First-principles data

* outward diffusion of F at the Ni/Si-terminated NiSi(010) surface, axes b < a < c, the most weakly bound atom of an adsorbed layer of 10.4 F atoms/nm² (6 per cell), with the others left on the surface, from its most stable site up to 2.15 Å deep to that on the surface: rev-vdW-DF2 (remark: not checked against measurements; a whole plane shifted sideways, so it may depend on the slab's size; metastable, as a structure with a displaced host atom lies lower; only for the fall into a nearer minimum, so the whole way out may be far slower; the saddle leads to a state with a displaced host atom) rate prefactor (300 °C) 5e+12 s⁻¹
* H diffusing inward at the Si-terminated C49-TiSi₂(021) surface, axes a < c < b, 1.2 H atoms/nm², from its most stable site on the surface to that up to 2.37 Å deep: rev-vdW-DF2 (remark: not checked against measurements; the real surface would probably be partly covered by its own adatoms; the highest saddle was missed, so the barrier is only a lower bound; the saddle leads back to the surface on both sides, so it isn't this hop's and may be wrong) rate prefactor (300 °C) 1.1e+13 s⁻¹